Crystal & Functional & Remark & Electron Schottky barrier [eV] & Hole Schottky barrier [eV] \\
\hline
body-centered tetragonal In(110) contact on monoclinic Al2Ge2O7(110) & r²SCAN+rVV10 with HSE06 band edges & this method failed a lab check: a barrier's change between two metals on one substrate & 1.47 & 4.18 \\
TiSi2(010) [Cmcm] contact on rhombohedral B(10-11) & r²SCAN+rVV10 with HSE06 band edges & this method failed a lab check: a barrier's change between two metals on one substrate & 1.30 & 0.752 \\